First-principles data

MnAl2Te4 (I-42m), (101) surface, ending in Te over Al, from the bulk band edges; r²SCAN+rVV10; E_vac − E_CBM 4.37 eV
tetragonal LaAgSb2(102) slab (P4/nmm, No. 129), terminated by LaAgSb over Sb; r²SCAN+rVV10; tensile surface stress τ averaged over in-plane directions 0.0 N/m
Cs3SmP2S8 (P21/c), (001) surface, ending in Cs over S, from the bulk band edges; HSE06 (remark: 4f levels left out); E_vac − E_CBM 1.41 eV
orthorhombic CaPdP2O7 (Imma, No. 74), point defect C_{O}, crystallographic position 16j, x/a = 0.22, y/b = 0.14, z/c = 0.44; HSE06 (remark: further charges may be stable); (0/−1) defect level above the top of the valence band 1.58 eV; (0/−1) defect level below the bottom of the conduction band 0.79 eV
hexagonal Rb2Se2(11-20) slab (P-62m, No. 189), terminated by Rb over 2 Rb and 6 Se and, on the other side, terminated by 2 Rb over Rb and 6 Se; r²SCAN+rVV10; average surface energy of the two slab faces 0.28 J m-2; occupied surface-state level above the bulk VBM 0.18 eV; mean tensile surface stress averaged over in-plane directions 0.2 N/m
cuprite (dicopper oxide), Mg_{Cu}-V_{O} complex; r2SCAN (remark: Mg_Cu–v_O(0) has rearranged away from the named sites); (0/−1) defect level above the top of the valence band 0.66 eV
La8GeSe3S4 (R-3m), (0001) surface, ending in half a plane of S over 4 La; r²SCAN+rVV10; work function φ 3.83 eV
monoclinic Ag2CrO2(PO4) (C2/m, No. 12); r²SCAN+U; volume magnetization μ0M 0.096 T